With DFT (r2SCAN), we obtain for Zn2SnGeAs4 in I-4 (remark: signs depend on the cell's orientation) a piezoelectric matrix element d14 (strain-charge form) of 1.8 pC/N, a piezoelectric matrix element d15 (strain-charge form) of -0.3 pC/N, a piezoelectric matrix element d31 (strain-charge form) of -0.2 pC/N and a piezoelectric matrix element d36 (strain-charge form) of 2.8 pC/N.
Calculations on Cu2ZnSiS4 (copper zinc silicon sulfide) in Pmn21 with r2SCAN + SOC yield an intrinsic thermopower at 900 K with a scattering rate proportional to the density of states of -982 μV K⁻¹.
With r2SCAN+rVV10, we obtain for ZnBeTe2 in Cm a vibrational free energy F_vib at T = 50 K of 36 meV per atom, a vibrational free energy F_vib at T = 100 K of 32 meV per atom, a vibrational free energy F_vib at T = 200 K of 12 meV per atom, a vibrational free energy F_vib at T = 298 K of -18 meV per atom, a vibrational free energy F_vib at T = 600 K of -152 meV per atom and a vibrational free energy F_vib at T = 1000 K of -387 meV per atom.
With r2SCAN+U, we obtain for MnHfSb2O8 in Cmmm (T = 300 K) an a-axis lattice thermal conductivity of a single 100 nm grain of 12 W/m·K, a lattice thermal conductivity along the b axis within a single 100 nm grain of 8.3 W/m·K and a lattice thermal conductivity along the c axis within a single 100 nm grain of 13 W/m·K.
Calculations on hole-type charge carriers in Sb2S3 (antimony(III) sulfide) in P21/c with r2SCAN + SOC yield a peak thermoelectric power factor per relaxation time at 300 K of 13 ×10¹⁰ W/(m K² s), a peak thermoelectric power factor per relaxation time at 600 K of 23 ×10¹⁰ W/(m K² s) and a peak thermoelectric power factor per relaxation time at 900 K of 28 ×10¹⁰ W/(m K² s).
With r2SCAN+rVV10, we obtain for CsPrHgSe3 in Cmcm a c_V(298 K) of 0.205 J g⁻¹ K⁻¹.
With r2SCAN+rVV10, we obtain for FeVSe2 in P-4m2 (at 300 K) a cubic-to-harmonic force ratio in percent at classical thermal displacements of 18, a percent 4-phonon contribution to τ⁻¹ of heat-carrying phonons of 6 and a Wigner coherence term as a percentage of total κ_L of 1.
With r2SCAN+rVV10, we obtain for ordered Hg0.25Cd0.75S in Pmn21 (T = 300 K) an a-axis lattice thermal conductivity of a single 100 nm grain of 1.3 W/m·K, a lattice thermal conductivity along the b axis within a single 100 nm grain of 1.1 W/m·K and a lattice thermal conductivity along the c axis within a single 100 nm grain of 1.3 W/m·K.
Calculations on hole-type charge carriers in defect chalcopyrite mercury gallium telluride with HSE06 + SOC yield a peak thermoelectric power factor per relaxation time at 300 K of 5.3 ×10¹⁰ W/(m K² s), a peak thermoelectric power factor per relaxation time at 600 K of 19 ×10¹⁰ W/(m K² s) and a peak thermoelectric power factor per relaxation time at 900 K of 35 ×10¹⁰ W/(m K² s).
With HSE06 + SOC, we obtain for hole-type charge carriers in Zr2ON2 in P1 a peak thermoelectric power factor per relaxation time at 300 K of 8.4 ×10¹⁰ W/(m K² s), a peak thermoelectric power factor per relaxation time at 600 K of 13 ×10¹⁰ W/(m K² s) and a peak thermoelectric power factor per relaxation time at 900 K of 14 ×10¹⁰ W/(m K² s).
Calculations on rhombohedral tricalcium silicate in R3m (T = 600 K) with DFT (r2SCAN) yield a 50% thermal conductivity accumulation frequency of 83 1/cm and a 90% thermal conductivity accumulation frequency of 167 1/cm.
Calculations on NH4Al(CO3)(OH)2 (AACH) in Pnma with hybrid DFT (HSE06) yield a high-frequency dielectric constant of 2.42, a refractive index of 1.55, an optical birefringence of 0.129, a below-gap reflectance of 0.047 and an electronic dipole polarizability of 8.39 Å³ per formula unit.
Calculations on ZrVO4F in C2/m with DFT (r2SCAN) yield an averaged Zr self-IFC of 315 N/m, an averaged V self-IFC of 809 N/m, an averaged O self-IFC of 254 N/m and an averaged F self-IFC of 119 N/m.
Calculations on PdGeF6 in P-31c (T = 600 K) with DFT (r2SCAN) yield a phonon frequency at 50% of cumulative κ_lat (grain size 100 nm) of 53 1/cm and a phonon frequency at 90% of cumulative κ_lat (grain size 100 nm) of 149 1/cm.
Calculations on conduction electrons in BaSrMgSi2O7 in P21 with HSE06 + SOC yield a 600 K Seebeck coefficient when doped to 1e+18 carriers per cubic centimeter of -483 μV K⁻¹, a 600 K Seebeck coefficient when doped to 1e+19 carriers per cubic centimeter of -287 μV K⁻¹ and a 600 K Seebeck coefficient when doped to 1e+20 carriers per cubic centimeter of -116 μV K⁻¹.
With DFT (r2SCAN), we obtain for 6H-BaRuO3 in P63/mmc (at 300 K) (remark: metallic, and in good metals electrons carry most of the heat; the lattice part leaves out scattering by electrons, so may be too high) a κ_L along a of 3.0 W/m·K, a b-axis lattice thermal conductivity of 3.0 W/m·K and a c-axis lattice thermal conductivity of 2.5 W/m·K.
Calculations on KNaMg2Si4O10F2 in C2/m (at 300 K) with DFT (r2SCAN) yield a v_median of heat carriers along the axis of smallest κ of 2.0 km/s and a median phonon scattering time for heat-carrying modes in the direction of poorest heat conduction of 11 ps.
Calculations on BaAg2SiSeS3 in P1 with r2SCAN + SOC yield an intrinsic thermopower at 600 K with a scattering rate proportional to the density of states of -599 μV K⁻¹ and an intrinsic thermopower at 900 K with a scattering rate proportional to the density of states of -387 μV K⁻¹.
With DFT (r2SCAN), we obtain for Sr2As6O11 in P1 (remark: signs depend on the cell's orientation) a linear electro-optic coefficient r43 of -1.03 pm/V, a linear electro-optic coefficient r11 of 1.03 pm/V, a linear electro-optic coefficient r13 of -0.92 pm/V, a linear electro-optic coefficient r12 of -0.78 pm/V, a linear electro-optic coefficient r62 of 0.73 pm/V and a linear electro-optic coefficient r41 of 0.68 pm/V.
Calculations on spinel magnesium orthogermanate (T = 300 K) with DFT (r2SCAN) yield a 50% thermal conductivity accumulation frequency of 104 1/cm and a 90% thermal conductivity accumulation frequency of 277 1/cm.
Calculations on Ag5VS4F2 in Amm2 with DFT (r2SCAN) yield a computed band gap E_g of 0.45 eV.
With HSE06 + SOC, we obtain for conduction electrons in Sb3SeS3 in P-1 a 600 K Seebeck coefficient when doped to 1e+18 carriers per cubic centimeter of -2 μV K⁻¹, a 600 K Seebeck coefficient when doped to 1e+19 carriers per cubic centimeter of -2 μV K⁻¹, a 600 K Seebeck coefficient when doped to 1e+20 carriers per cubic centimeter of -2 μV K⁻¹ and a 600 K Seebeck coefficient when doped to 1e+21 carriers per cubic centimeter of 0 μV K⁻¹.
Calculations on conduction electrons in N-niobia with r2SCAN + SOC yield a peak thermoelectric power factor per relaxation time at 300 K of 3.8 ×10¹⁰ W/(m K² s), a peak thermoelectric power factor per relaxation time at 600 K of 8.0 ×10¹⁰ W/(m K² s) and a peak thermoelectric power factor per relaxation time at 900 K of 12 ×10¹⁰ W/(m K² s).
With HSE06 + SOC, we obtain for conduction electrons in BaGa2GeSe6 (BGGSe) in P1 a 600 K Seebeck coefficient when doped to 1e+18 carriers per cubic centimeter of -677 μV K⁻¹, a 600 K Seebeck coefficient when doped to 1e+19 carriers per cubic centimeter of -478 μV K⁻¹, a 600 K Seebeck coefficient when doped to 1e+20 carriers per cubic centimeter of -282 μV K⁻¹ and a 600 K Seebeck coefficient when doped to 1e+21 carriers per cubic centimeter of -103 μV K⁻¹.
With DFT (r2SCAN), we obtain for SrAs2O6 in P63/mcm (at 600 K) a κ_L along a of 9.0 W/m·K, a b-axis lattice thermal conductivity of 9.0 W/m·K and a c-axis lattice thermal conductivity of 3.9 W/m·K.
Calculations on PdSiS3 in C2/m with r2SCAN+rVV10 (remark: without LO-TO splitting) yield an ω_max(Γ) of 570 1/cm.
Calculations on La3(BO3)S3 in P-1 (at 600 K) with DFT (r2SCAN) yield a phonon frequency at 50% of cumulative κ_lat (grain size 100 nm) of 52 1/cm and a phonon frequency at 90% of cumulative κ_lat (grain size 100 nm) of 133 1/cm.
Calculations on conduction electrons in CaIr2P2 in P3221 with r2SCAN + SOC (remark: The undoped crystal's own electrons and holes change the coefficient by 10 μV/K or more up to 10¹⁸ per cm³ at 300 K, up to 10¹⁹ at 600 K and up to 10²⁰ at 900 K, and the second set's often at heavier doping and lower temperature too. Those values hang on the gap, and on giving electrons and holes the same relaxation time. r2SCAN usually makes a gap too narrow. HSE06 gives these bands a gap of 0.57 eV) yield a peak thermoelectric power factor per relaxation time at 300 K of 18 ×10¹⁰ W/(m K² s), a peak thermoelectric power factor per relaxation time at 600 K of 39 ×10¹⁰ W/(m K² s) and a peak thermoelectric power factor per relaxation time at 900 K of 49 ×10¹⁰ W/(m K² s).
Calculations on Sr2PdAu3Al4 in P-4m2 with DFT (r2SCAN) yield a ρ (I ∥ a) at 300 K of 21 μΩ·cm and a ρ (I ∥ c) at 300 K of 42 μΩ·cm.
Calculations on conduction electrons in Ca3Al3SbSi2O14 in P321 with r2SCAN + SOC yield a 900 K Seebeck coefficient when doped to 1e+18 carriers per cubic centimeter of -554 μV K⁻¹, a 900 K Seebeck coefficient when doped to 1e+19 carriers per cubic centimeter of -357 μV K⁻¹ and a 900 K Seebeck coefficient when doped to 1e+20 carriers per cubic centimeter of -172 μV K⁻¹.
Calculations on K2B2S7 in C2/c (T = 300 K) with DFT (r2SCAN) yield a v_median of heat carriers along the axis of largest κ of 2.1 km/s and a median phonon lifetime (heat-carrying modes, κ_max direction) of 4.2 ps.
With DFT (r2SCAN), we obtain for Ca2AgSi3 in Fmmm a Drude plasma energy of 1.9 eV, a root mean square electron velocity on the Fermi surface of 0.49 ×10⁶ m/s, a spin-summed Fermi-level DOS of 0.13 per eV per atom, an electron–phonon coupling constant λ of 0.14, a transport electron-phonon coupling constant of 0.16 and a phonon energy at which the cumulative transport electron-phonon coupling reaches half its total of 18 meV.